Simulation summary

crystal	space group	functional	remark	result
Na2Co2(C2O4)3·2H2O	P21/c	r²SCAN+U+rVV10	-	Néel transition temperature 0.80 K; T_MFA 16 K; Curie-Weiss temperature θCW -16 K; energy span of the magnon dispersion 1.7 meV; highest magnon speed 0.80 km/s
NiCo3	P-6m2	r²SCAN	-	interband ε2 at 0.5 eV 43; interband ε2 at 0.75 eV 27; interband ε2 at 1 eV 27; interband ε2 at 1.25 eV 31; interband ε2 at 1.5 eV 40; interband ε2 at 2 eV 31
Ce6Mg23C	Fm-3m	r²SCAN	-	Drude plasma energy ħΩ_p 1.60 eV; vF,rms 1.97 ×10⁵ m/s; interconnect figure of merit ρλ 43.6 ×10⁻¹⁶ Ω m²; spin polarisation of the current -1 %
CuTiSi	P-62m	r²SCAN	-	Néel transition temperature 403 K; T_MFA 492 K; Curie-Weiss temperature θCW 152 K; energy span of the magnon dispersion 399 meV; highest magnon speed 85 km/s
PdMgCa2Sr	P4/mmm	r²SCAN	-	ΔEf -0.28 eV/atom
SrTh(BO3)2	R-3	r²SCAN shifted to the HSE06 gap	-	ordinary index no at 589 nm (E ⊥ c) 1.76; refractive index n in the crystallographic c direction at λ = 589 nm 1.70
W2P3	C2/m	r²SCAN	-	average Bader volume of W 13.7 Å^3; average Bader volume of P 16.8 Å^3
Zr6CN3	R3	r²SCAN	-	interband ε2 at 0.5 eV 55; interband ε2 at 0.75 eV 33; interband ε2 at 1 eV 26; interband ε2 at 1.25 eV 24; interband ε2 at 1.5 eV 16; interband ε2 at 2 eV 12
NpP2S7	Fddd	r²SCAN+rVV10	-	magnetisation μ0M 0.14 T
In3Cu8Zr	P3m1	r²SCAN	-	Zr 4d orbital occupancy per atom 3.2; centre of gravity of the occupied Zr 4d states with respect to the Fermi energy -2.70 eV; Cu 3d orbital occupancy per atom 9.7; centre of gravity of the occupied Cu 3d states with respect to the Fermi energy -3.37 eV; In 5s orbital occupancy per atom 1.2; centre of gravity of the occupied In 5s states with respect to the Fermi energy -6.25 eV
ZrYSr2O6	P21/c	r²SCAN	metallic, and in good metals electrons carry most of the heat	B/G ratio 2.17; longitudinal wave speed cL 6.37 km/s; S-wave velocity VS 3.40 km/s; average elastic wave velocity vm 3.80 km/s; Debye temperature 461 K; minimum phonon thermal conductivity 1.2 W m-1 K-1
Pt3Fe	Cmmm	r²SCAN	-	reflectance at 450 nm 64 %; reflectance at 550 nm 68 %; reflectance at 633 nm 70 %; reflectance at 650 nm 70 %
Ga4CuIr5	P4/mmm	r²SCAN	-	cell volume per atom 13.6 A^3/atom
Ga5AuSc6	Cmmm	r²SCAN	-	compression modulus 89 GPa
Al2Ga5Mg5	C2/m	r²SCAN	-	shear modulus 20.2 GPa; elastic modulus 54.0 GPa; ν 0.34; ρ 3.85 g/cm³; bulk modulus 55.0 GPa; universal anisotropy index (5G_V/GR + KV/KR − 6) 0.36
AgPd4La2Ge3	P-4m2	r²SCAN	-	La 5d orbital occupancy per atom 2.0; centre of gravity of the occupied La 5d states with respect to the Fermi energy -2.45 eV; La 4f orbital occupancy per atom 0.2; centre of gravity of the occupied La 4f states with respect to the Fermi energy -1.95 eV; Pd 4d orbital occupancy per atom 9.3; centre of gravity of the occupied Pd 4d states with respect to the Fermi energy -3.40 eV
SrThBr6	C2/m	r²SCAN+rVV10 shifted to the HSE06 gap	-	real part of the refractive index for E ∥ b at 589 nm 1.84; refractive index (589 nm, 13° from c) 1.87; n(589 nm) at 29° from the a axis 1.87
C8H6ClN3O2S4	P-1	r²SCAN+rVV10	-	compression modulus 13 GPa
GdNaF4	I41/amd	r²SCAN	-	magnetisation μ0M 1.00 T
Zn9Ti2Y	R-3m	r²SCAN	-	Drude plasma energy ħΩ_p 3.71 eV; vF,rms 5.00 ×10⁵ m/s; interconnect figure of merit ρλ 19.1 ×10⁻¹⁶ Ω m²; ħω_p,min 3.56 eV; maximum plasma frequency 3.78 eV; ρλ product along the best axis 18.5 ×10⁻¹⁶ Ω m²
Zr4CuSb7	P4bm	r²SCAN	-	copper electric field gradient (Vzz) 1.18 ×10²¹ V/m²; electric field gradient asymmetry η at the copper nucleus 0.29; absolute value of eQV_zz/h at the copper nucleus 6.25 MHz; position of the highest-frequency peak in the copper NQR spectrum 3.17 MHz
Ag2NaK3P2	Pm	r²SCAN+rVV10	-	average QTAIM charge of K 0.74 e; average QTAIM charge of Na 0.81 e; average QTAIM charge of Ag -0.23 e; average QTAIM charge of P -1.29 e
Mg2RuH4	Cmcm	r²SCAN shifted to the HSE06 gap	-	long-wavelength refractive index 2.43; high-frequency dielectric constant 5.90; refractive index n (λ = 589 nm) 2.61; birefringence in the long-wavelength limit 0.225; birefringence at 589 nm 0.331; direct absorption edge (α = 1 μm⁻¹) 2.97 eV
TcCs2OBr5	I4mm	r²SCAN+rVV10 shifted to the HSE06 gap	-	ordinary index no at 589 nm (E ⊥ c) 2.07; refractive index n in the crystallographic c direction at λ = 589 nm 2.06
FeTl3Cl6	Cmc21	r²SCAN+U+rVV10	-	net spin moment 0.00 μ_B/atom
PrSBr	P21/c	HSE	4f levels left out	calculated E_gap 3.50 eV
GaPtFeO6	P-31c	r²SCAN+U	-	oxygen electric field gradient (Vzz) 8.56 ×10²¹ V/m²; electric field gradient asymmetry η at the oxygen nucleus 0.62; absolute value of eQV_zz/h at the oxygen nucleus 5.30 MHz; position of the highest-frequency peak in the oxygen NQR spectrum 1.49 MHz
In5RhYb	P4/mmm	r²SCAN	-	elastic constant C11 131 GPa; elastic constant C12 35.1 GPa; elastic constant C13 49.6 GPa; elastic constant C33 114 GPa; elastic constant C44 40.8 GPa; elastic constant C66 32.9 GPa
C6H18O8P2Zn	C2/c	r²SCAN+rVV10	-	energy separation between the two highest valence bands 0.00 eV
FrAl(SO4)2	P-3	r²SCAN	-	electron effective mass for density of states calculations 0.50 m₀; 300 K effective density of conduction-band states NC 8.9e+18 per cm³; energy separation to the next conduction band 1.73 eV; effective mass (holes) 5.4 m₀; hole DOS mass mdh 8.2 m₀; effective density of states in the valence band at 300 K 5.9e+20 per cm³
Bi2U	P4/nmm	r²SCAN+rVV10	-	average QTAIM charge of U 1.42 e; average QTAIM charge of Bi -0.71 e
In2ScLa	Fm-3m	r²SCAN	-	Drude plasma energy ħΩ_p 3.68 eV; vF,rms 5.07 ×10⁵ m/s; interconnect figure of merit ρλ 21.4 ×10⁻¹⁶ Ω m²